Simulation summary

Formula  System  Theory  Remark  Isotropic hyperfine coupling constant of ¹⁷⁷Hf [MHz]  Axial part (A∥ − A<sub>iso</sub>)/2 of the ¹⁷⁷Hf hyperfine tensor [MHz]
monoclinic HfO<sub>2</sub>  V<sub>Hf</sub>-W<sub>Hf</sub> complex, charge -3, spin 1/2, about C1 symmetry, nucleus: Hf with 7 O at 2.04 to 2.23 Å, 3.44 Å from the atom with the most spin  r2SCAN on HSE06 geometries  hardly checked against measurements for such a metal; the isotropic part lacks core polarization  13.8  0.35